Calculated properties

formula  symmetry  case  theory  result
Cd4SSe2Te  Pmm2  +1% uniaxial strain along [010]  GGA-PBEsol  longest center-to-vertex distance in the Se coordination polyhedron 2.648 Å; strain averaged over the two transverse directions -0.367 %
GdIrSn  Pnma  -  PBE+U  ΔHf -0.8 eV/atom